PET-OMat-S (machine-learned potential) gives tetragonal magnesium lanthanum platinum germanide MgLaPtGe$_{2}$ [#119] a mean atomic volume of 20.4 Å^3/atom.
DFT-HSE06 predicts that RuAl2 [I4/mmm] (-2.25% uniaxial strain along [110]) has a mean atomic volume of 13.5 Å^3/atom.